First-principles data

With r2SCAN+D3(BJ), we obtain for trigonal hafnium platinum sulfide (HfPtS4) (space group P-3m1) an average volume per atom of 21 Å^3/atom.

With r²SCAN, we obtain for tetragonal intermetallic Rh3Pt (space group I4/mmm) a length of lattice vector a of 3.833 Å, a c-axis length of 7.678 Å, a mass density of 14.83 g/cm3, an average nearest-neighbor distance of 2.710 Å and a min. NN distance for Rh of 2.710 Å.

With PBEsol, we obtain for tetragonal sodium lithium tantalum sulfide (Na2LiTaS4) (space group P-42m) (remark: doubtful) a directionally averaged hole effective mass (harmonic mean) of 3.500 m0.

With LDA, we obtain for Cd2HgZnSe4 (space group Cm) (+1.6% biaxial strain in the (001) plane) an E_strain of 2.745 meV/atom and a mean biaxial stress (tension positive) of 1.038 GPa.

Calculations on trigonal calcium magnesium phosphide (CaMg5P4) (space group P-3m1) with MS1 yield a formation energy from the elements of -0.9 eV atom⁻¹.

With HSE06, we obtain for AuCuGa2Se4 (space group I-4) an average volume per atom of 23 Å^3/atom.

With PBEsol, we obtain for Au3Ag4 (space group Immm) a theoretical band gap of 0.0 eV.

With PBEsol, we obtain for Fr2PI5 (space group I4mm) an electron effective mass of 0.56 m0.

With PBEsol, we obtain for KAlSbH (space group R3m) a static relative permittivity of 10.

With HSE06, we obtain for Ag3In (space group P-6m2) (on the lattice of Ag3Al) a theoretical band gap of 0.0 eV.

With r²SCAN, we obtain for monoclinic TiGeN2O (space group Cc) a theoretical direct band gap of 3.074 eV.

With r²SCAN, we obtain for tetragonal GaAl4N2P3 (space group I-4m2) (-2.4% biaxial strain in the (001) plane) an E_strain of 10.55 meV/atom and a mean biaxial stress (tension positive) of -4.537 GPa.

Calculations on tetragonal lead germanide (PbGe7) (space group I-42m) with r²SCAN yield a formation energy from the elements of 0.1 eV atom⁻¹.

Calculations on cubic sodium silver titanium sulfide (NaAg3TiS4) (space group P-43m) with LDA yield a theoretical direct band gap of 1.811 eV.

With r²SCAN, we obtain for monoclinic hafnium nitride (Hf3N4) (space group C2/m) (-2.25% biaxial strain in the (001) plane) a d_max from N to its first coordination shell of 2.350 Å and an out-of-plane strain ε⊥ for the (001) orientation of 1.378 %.

With HSE06, we obtain for rhombohedral sodium cadmium tin chloride (Na2CdSnCl6) (space group R3) an electron effective mass of 0.72 m0.